Computed values

When Pm-3m LaMg(100) on Fm-3m TaN(100) is calculated with r2SCAN+rVV10, the work of interfacial separation is 1.94 J/m2, the shortest nearest-neighbor distance across the interface is 2.51 Å and the contact potential difference Φ(LaMg) − Φ(TaN) is -0.552 eV.

When the interface between Au(111) and SnO2(110) is calculated with r2SCAN+rVV10 (remark: this method failed a lab check: a work of adhesion's change between two substrates), the work of separation (WoS) is 1.07 J/m2, the work of adhesion (lesser of the work of separation and twice the metal surface energy) is 1.07 J/m2 and the Young contact angle θ_Y is 97.3 deg.

We ran r2SCAN+rVV10 on F-43m BeS(110) on Fd-3m C(100), fit 2 and found that its work of interfacial separation is 1.33 J/m2, its shortest nearest-neighbor distance across the interface is 1.80 Å and its interface dipole is -0.712 eV.

When hexagonal Si3N4(10-10) covered by cubic RuAl(100) is calculated with r2SCAN+rVV10 (remark: this method failed a lab check: work of separation), the work of interfacial separation is 3.71 J/m2.

When scheelite-type SrZnF4(112) covered by tetragonal TeO2(110) is calculated with r2SCAN+rVV10, the work of interfacial separation is 0.644 J/m2, the shortest nearest-neighbor distance across the interface is 1.92 Å and the interface dipole is -0.0994 eV.

We ran r2SCAN+rVV10 on hexagonal Ta2AlC(0001) covered by rutile-type RuO2(100), lattice match 2 and found that its work of interfacial separation is 5.30 J/m2, its shortest nearest-neighbor distance across the interface is 1.93 Å and its contact potential difference Φ(RuO2) − Φ(Ta2AlC) is 0.638 eV.

We ran r2SCAN+rVV10 on fcc Cu(111) covered by B1 TbTe(100), lattice match 2 and found that its work of interfacial separation is 1.75 J/m2, its shortest nearest-neighbor distance across the interface is 2.71 Å and its contact potential difference Φ(TbTe) − Φ(Cu) is -1.72 eV.

When face-centered cubic Au(100) covered by A15 Cr3Si(100) is calculated with r2SCAN+rVV10, the work of interfacial separation is 3.14 J/m2, the shortest nearest-neighbor distance across the interface is 2.50 Å and the contact potential difference Φ(Cr3Si) − Φ(Au) is -1.03 eV.